La$_5$Fe$_2$B$_6$ (space group R-3m) by r2SCAN meta-GGA → logarithmic volume derivative of the magnetic moment 1.85, K 44.7 GPa
Sc$_3$Au$_2$ (space group P4/mbm) by r2SCAN meta-GGA → logarithmic volume derivative of the magnetic moment -1.48, K 98.7 GPa
BaFeN$_3$ (space group C2/m) by r2SCAN meta-GGA → logarithmic volume derivative of the magnetic moment 0.32, K 40.7 GPa
CrMnIrSi (space group F-43m) by r2SCAN meta-GGA → logarithmic volume derivative of the magnetic moment 1.43, K 200 GPa